Simulation summary

| compound | space group | case | functional | remark | result |
|---|---|---|---|---|---|
| Ni_Si in the topmost plane of tetragonal WSi2(112) (Si termination) | - | - | BEEF-vdW on rescaled rev-vdW-DF2 geometries | the same calculation in rev-vdW-DF2 missed its lab check on pure metals; metastable, as the impurity lies lower away from the site | substitution energy (Ni taken from ferromagnetic solid Ni, Si returned to solid Si) 0.50 eV; segregation energy (from the like site 4.4 Å deep, negative if this site is favored) -0.93 eV |
| monoclinic ZrO2 | P21/c | F on O's site next to a vacancy of O, charge 0, spin 1/2, on the O site with 4 Zr at a mean 2.21 Å and the O site with 3 Zr at a mean 2.09 Å, about C1 symmetry, nucleus: Zr with 6 O at 2.04 to 2.31 Å, 3.33 Å from the atom with the most spin | PBEsol on HSE06 geometries | hardly checked against measurements for such a metal; the orbital term is left out, and may be large; the isotropic part lacks core polarization | axial ⁹¹Zr hyperfine coupling b (A∥ = a + 2b) 2.88 MHz |
| interfacial Sn at coincident Mo(001)/TiN(001) | - | one solute per 0.79 nm² of interface, lattice-matched at 8:9 surface cells with a 45° twist, mismatch strain of -0.7% and -0.7% taken up by TiN | RPBE | the same calculation in r2SCAN missed its lab check; an idealized interface, with no sites tried inside the TiN | Rice-Wang change in the work of separation per solute atom (negative if embrittling) (solute on the Mo fracture surface) -1.63 eV |
| the reaction Mo(NH3)(Cp)* → Mo(Cp)* + NH3* on Mo/N-terminated β-Mo2N(001) | - | - | harmonic transition-state theory on r²SCAN+rVV10//rev-vdW-DF2 | the same calculation in rev-vdW-DF2 missed its lab check on barriers; the program warned about an electronic state | log10 of the backward rate constant in s⁻¹ (300 °C, per site at unit coverages) 5.8 |
| gas-phase ligand-exchange reaction WCl6 + BH3 → WHCl5 + BH2Cl | - | - | ωB97X-D3(BJ) (ωB97X-V for some structures) | - | transition-state entropy at 298 K and 1 bar (relative to the separated reactants, singlet path, step 1 of 2) -121.0 J/(mol K); zero-point contribution to the transition-state enthalpy (relative to the separated reactants, singlet path, step 1 of 2) 10.3 kJ/mol |
| reaction SiH3SiHSiH3* → SiH3SiH* + SiH3* on Si/Ti-terminated C54-TiSi2(131) (axes a < b < c) | - | - | r²SCAN+rVV10//rev-vdW-DF2 | not checked against measurements; an adsorbate has partly split | reaction energy (each species adsorbed separately) -0.87 eV |
| low-density non-crystalline InGaZnO4 (mass density 5.53 g/cm³) | - | Zn atom (bonded to 4 O; 3.54 Å from the defect) at an O vacancy holding two H (charge +2; as one H on metal and a hydroxyl; the missing O was bonded to 4 In; nearest metals In at 2.3 Å, In at 2.3 Å, In at 2.3 Å, In at 2.6 Å and Ga at 3.6 Å) | HSE06 on r²SCAN geometries | such values missed their lab check; a learned potential made the glass | quadrupole coupling C_Q of ⁶⁷Zn 26.0 MHz |
| initially bare Au(100), after adsorbing 8.9 Br per nm² | - | removal of one surface atom as AuBr(g), 1.34 nm² cell | r²SCAN+rVV10 | not checked against measurements; a rebuilt layer, which a real surface needn't reach; an upper bound | removal energy (at the easiest site found, with any ligands taken from the surface) 2.89 eV |